First-principles data

formula, symmetry, case, theory, remark, result
bare TiN(100), -, "reaction TiCl4 → TiCl3* + Cl* (dissociative adsorption), 1.16 nm² cell", r2SCAN+rVV10, not checked against measurements; a structure isn't fully relaxed, reaction energy (from the separated reactants to the product) -3.33 eV
gas-phase reaction [CaMe2]2 → 2 CaMe2, -, -, a collision-limit estimate on ωB97M-V//PBE0-D3(BJ), not checked against measurements, log10 of an upper bound on the high-pressure rate constant in s⁻¹ (200 °C) -3.2; log10 of an upper bound on the high-pressure rate constant in s⁻¹ (300 °C) 0.7; log10 of an upper bound on the high-pressure rate constant in s⁻¹ (400 °C) 3.5
the aqueous cleavage of the Si-C bond of SiF3-CH2SiH3 (a cluster model of SiC or SiCO) by water (helped by NH3), -, "3 further explicit waters, etchant at 1 mol/L, associative path", PBE0-D3(BJ)/SMD//B3LYP-D4, this method missed its lab check, "Gibbs energy barrier at 25 °C (largest rise from the reactants or any minimum reached first) 130.5 kJ/mol; log10 of the Eyring rate per bond in s⁻¹ (25 °C, 1 mol/L of etchant) -10.1"
bixbyite scandium sesquioxide, -, "interstitial Co diffusion, path: the lowest for long-range travel, charge +1", PBEsol, not checked against measurements, migration barrier 1.46 eV; migration volume (positive if pressure raises the barrier) 3.9 Å³
a regular Si atom (as a self-trapping site) near the interface of HfO2/SiO2 on Si0.75Ge0.25(001) strained to Si, -, "0.2 Å into the amorphous HfO2 from interface 2, the first interface of SiO2 with HfO2, at a site bonded to 4 O, Fermi level at the VBM of Si0.75Ge0.25", r2SCAN, one site in one model; not checked against measurements, formation energy from the neutral site as built (charge 0) 0.00 eV
elemental rhodium, "Fm-3m, No. 225", "Cu_Rh-N_i pair, 108-site supercell, pair separation 4.26 Å, 1 common host neighbor, N coordinated by 6 Rh", r2SCAN, -, shortest N-Rh distance 2.00 Å
Sb impurity at the bcc-Mo Σ13(431)[-111] STGB, -, 1 solute atom per 1.01 nm², r2SCAN, this method missed its lab check, segregation energy from a substitutional site in bulk Mo (negative if bound) (most stable site) -0.77 eV
Hf(MeCp)2 adsorbed on Si-terminated HfSi(210) (axes b < c < a), -, -, rev-vdW-DF2, -, net Bader charge on the adsorbate 0.26 e; work function change on adsorption (one adsorbate per 2.14 nm²) -0.80 eV; highest harmonic wavenumber of the adsorbate 3149 cm-1
indium gallium zinc oxide, "P2/m, No. 10", "pair made of a vacancy on the Ga sublattice and W substituting for In (VGa–WIn), row-type Ga/Zn arrangement, defect charge -1, spin state 1/2, In position with CN = 6 (O ligands, mean distance 2.19 Å), roughly C1-symmetric", HSE06, sensitive to the k-mesh, net spin on all the Ga atoms 0.01 electrons; net spin on all the In atoms 0.03 electrons; net spin on all the O atoms 0.18 electrons; net spin on all the W atoms 0.78 electrons; net spin on all the Zn atoms 0.01 electrons
amorphous indium zinc oxide with an atomic In:Zn ratio of 1:2, -, "Zn atom (bonded to 5 O; to 4 O without the defect; 2.68 Å from the defect) at an O vacancy (charge +2; the missing O was bonded to 2 In and 2 Zn; nearest metals Zn at 2.2 Å, In at 2.5 Å, In at 2.6 Å, Zn at 2.7 Å and Zn at 3.1 Å)", HSE06 on r2SCAN geometries, such values missed their lab check; a learned potential made the glass, quadrupole coupling C_Q of ⁶⁷Zn -23.1 MHz
wurtzite-type AlN with magnesium substituted on 8.33% and silicon on 8.33% of the cation sites, -, "film orientation (0001), biaxial strain 0%, one Al40Mg4Si4N48 SQS, switching path: uniform, via layered hexagonal", HSE06 on r2SCAN+rVV10 geometries, not checked against measurements, switching barrier 417.6 meV per formula unit
amorphous indium gallium zinc oxide with an atomic ratio of In:Ga:Zn = 3:2:1, -, "Zn atom (neighbours O at 1.92, 2.00, 2.01 and 2.05 Å; nearest metal Ga at 2.99 Å; 2.05 Å from the defect) at an O vacancy with one H 3.4 Å away (charge 0; as H on metal; the missing O was bonded to 1 Ga and 3 Zn; the metals nearest to the vacant site are Zn at 1.7 Å, Ga at 1.8 Å, Zn at 2.0 Å, In at 3.2 Å and Ga at 3.5 Å)", HSE06 on r2SCAN geometries, a learned potential made the glass; this form is never the stable one in HSE06, net s spin on the atom (in its PAW sphere) -0.002 electrons; net p spin on the atom (in its PAW sphere) -0.001 electrons; net d spin on the atom (in its PAW sphere) 0.005 electrons
S substituting for Cu at the (101)[010] symmetric tilt grain boundary in θ-CuAl2, -, one solute atom per 0.92 nm², r2SCAN, not checked against measurements; a lower structure of the clean boundary exists, "free-surface segregation energy from its most stable form, off the lattice sites beside an empty Cu site, in bulk CuAl2 (negative if bound) (solute left where the cleavage finds it) -2.07 eV"
Ti(N(CH3)2)2Cl2 adsorbed on Al-terminated Al3Ti(110) precovered with 8.6 C per nm², -, slab area 1.4 × 10⁻¹⁴ cm² per cell, rev-vdW-DF2, the surface itself rearranges; the layer rearranges into a lower form than its reference; it may split as it lands; the layer has a lower arrangement that the search missed; may include a further rebuilding of the surface, work function change on adsorption 0.06 eV; highest harmonic wavenumber of the adsorbate 3023 cm-1
zinc-blende GaP, F-43m, "Cd on Ga's site next to Te on P's site, charge 0, atom: Ga with 3 P at 2.33 to 2.34 Å and 1 Te at 2.60 Å, 2.6 Å from the defect", r2SCAN ΔSCF, "such values missed their lab check, which had only other elements; one k-point can split like atoms by about 0.3 eV", core-level Ga 2p binding-energy shift (relative to the perfect crystal) 0.23 eV; initial-state part of the Ga 2p shift (relative to the perfect crystal) 0.25 eV; final-state (screening) part of the Ga 2p shift (relative to the perfect crystal) -0.02 eV
SiH2I adsorbed at Co/Si-terminated CoSi(100) with 0.6 nm⁻² of pre-adsorbed iPr-dad, -, "1.56 nm² cell, iPr-dad: 1,4-diisopropyl-1,4-diazabutadiene", rev-vdW-DF2, -, shortest bond from adsorbate Si to surface Co 2.22 Å; shortest bond from adsorbate Si to surface Si 2.62 Å; shortest bond from adsorbate H to surface Co 1.58 Å; shortest bond from adsorbate I to surface Co 2.64 Å; shortest bond from adsorbate I to surface Si 3.09 Å; longest Si-H bond length within the adsorbate 1.75 Å